KInO2 [R-3m], (10-14) face by r²SCAN (remark: on (10−14), O next to In, H to O) -> energy of H2O fragments coadsorbed on neighboring sites, in the trial's functional -0.93 eV